Calculated properties

Within LDA, fcc Ag is found to have a free-carrier plasma energy averaged over all directions of 9.477 eV and a directionally averaged resistivity–mean free path product of 8.146 10⁻¹⁶ Ω m². Experiment gives it a plasma energy of 9.17 eV (Drude fit to measured dielectric function).